* Ga2AlSb3 (space group I-4m2, tetragonal): r2SCAN and r2SCAN+rVV10 ε_inf 13.2, vibrational part of the static dielectric constant 1.21, refr. index 3.63, birefringence Δn 0.007, normal-incidence reflectivity from ε∞ 0.322, electronic dipole polarizability 33.0 Å³ per formula unit
* TiFeCoGa (space group F-43m): HSE06 ε_inf 24.1, refr. index 4.91, birefringence Δn 0.000, normal-incidence reflectivity from ε∞ 0.437, electronic dipole polarizability 10.1 Å³ per formula unit
* C18H16MnN5O4 (space group P-1, triclinic): HSE06 ε_inf 3.11, refr. index 1.76, birefringence Δn 0.317, normal-incidence reflectivity from ε∞ 0.076, electronic dipole polarizability 40.4 Å³ per formula unit
* TiP2S6 (space group Fdd2): r²SCAN ε_inf 5.53, vibrational part of the static dielectric constant 3.82, refr. index 2.35, birefringence Δn 0.589, normal-incidence reflectivity from ε∞ 0.163, electronic dipole polarizability 34.1 Å³ per formula unit
* Zn4O3S (space group I-42m, tetragonal): r²SCAN ε_inf 4.90, vibrational part of the static dielectric constant 4.85, refr. index 2.21, birefringence Δn 0.033, normal-incidence reflectivity from ε∞ 0.143, electronic dipole polarizability 14.5 Å³ per formula unit
* Wadsley–Roth Nb9O21(PO4) (space group I-4, tetragonal): r²SCAN (remark: has imaginary modes) ε_inf 4.98, refr. index 2.23, birefringence Δn 0.029, normal-incidence reflectivity from ε∞ 0.145, electronic dipole polarizability 63.9 Å³ per formula unit, ωLO,max 1111 cm^-1
* orthorhombic magnesium germanium nitride (space group Pna21, orthorhombic): r²SCAN ε_inf 4.64, vibrational part of the static dielectric constant 4.06, refr. index 2.15, birefringence Δn 0.045, normal-incidence reflectivity from ε∞ 0.134, electronic dipole polarizability 6.15 Å³ per formula unit
* Ca5AgO6 (space group C2/m, monoclinic): r2SCAN and HSE06 ε_inf 4.56, vibrational part of the static dielectric constant 10.1, refr. index 2.13, birefringence Δn 0.406, normal-incidence reflectivity from ε∞ 0.131, electronic dipole polarizability 21.2 Å³ per formula unit
* γ-trisilicon tetranitride: r²SCAN ε_inf 4.90, vibrational part of the static dielectric constant 7.11, refr. index 2.21, birefringence Δn 0.000, normal-incidence reflectivity from ε∞ 0.143, electronic dipole polarizability 7.80 Å³ per formula unit; vs lab value: Si3N4 (amorphous): electronic permittivity 3.8, refractive index 2.05
* In2Ga3P3S3 (space group Pmm2): HSE06 ε_inf 6.89, refr. index 2.63, birefringence Δn 0.035, normal-incidence reflectivity from ε∞ 0.201, electronic dipole polarizability 40.4 Å³ per formula unit
* RbPrS2 (space group R-3m, rhombohedral): HSE06 ε_inf 4.37, refr. index 2.09, birefringence Δn 0.226, normal-incidence reflectivity from ε∞ 0.124, electronic dipole polarizability 14.9 Å³ per formula unit
* AgSb3S5 (space group C2/m, monoclinic): r²SCAN (remark: has imaginary modes) ε_inf 16.1, refr. index 4.02, birefringence Δn 0.814, normal-incidence reflectivity from ε∞ 0.362, electronic dipole polarizability 42.4 Å³ per formula unit, ωLO,max 330 cm^-1